First-principles data

With PBEsol, we obtain for PtNiGeSi (P2₁/m) a formation energy from the elements of -0.55 eV per atom.

With PBE, we obtain for the MoRu(112̄0) surface (P6̄m2) (film thickness 6.8 Å) a work function of 4.21 eV.

Calculations on the (111) surface of Al3Ag (Pm-3m) (9.3 Å film) with revPBE yield an average DOS within approximately ±0.2 eV of the Fermi level of 0.365 states/eV per atom.

With PBE+D3, we obtain for AlIn₅P₆ (P31m) a calculated bandgap of 0.98 eV.